crystal	symmetry	system	functional	remark	result
dicobalt hexacarbonyl tert-butylacetylene adsorbed on hydroxylated α-Al2O3(0001), with 15.3 bridging OH per nm²	-	coverage 0.73 per nm², intact	rev-vdW-DF2//r²SCAN+rVV10	not checked against measurements	E_ads (negative for stable adsorption) -0.91 eV
silicon (Si)	Fd-3m, cubic	stretched along [111] with all other stress components relaxed to a constant 4 GPa hydrostatic pressure, stress and strain in excess of their hydrostatic values	r2SCAN	-	dilatation at 15% applied strain in tension 10.3 %; dilatation at 17.5% applied strain in tension 12.3 %; dilatation at 20% applied strain in tension 14.2 %; dilatation at 22.5% applied strain in tension 16.2 %; dilatation at 25% applied strain in tension 17.9 %